1. MgLaPdSi2 in I-4m2, (100) surface, 6.3 Å film: HSE06 hybrid DFT density of states within about 0.2 eV of the Fermi level 0.503 states/eV per atom